DFT results

RuNiSi2 [P4/mmm], at 6 GPa / PBE / calculated band gap 0.00 eV